Simulation summary

1. second TS in the aqueous Si-Ge bond-breaking reaction between HF and the Si(OH)2F-GeH3 cluster model of SiGe, 3 further explicit waters, etchant at 1 mol/L, associative path; at this point: Si-Ge breaks: B3LYP-D4/C-PCM Si–Ge(leaving group) distance 3.261 Å, magnitude of the imaginary frequency ν‡ 107 cm⁻¹
2. the second intermediate in the aqueous cleavage of the Si-Ge bond of SiH2(GeH3)-GeH3 (a cluster model of SiGe) by F⁻, 1 further explicit water, etchant at 1 mol/L, associative path; at this point: with the bond broken and a new group on the center: B3LYP-D4/C-PCM Si–Ge(leaving group) distance 3.798 Å, Si–F bond distance (new bond) 1.668 Å, ∠(new ligand–central atom–leaving group) 177 degrees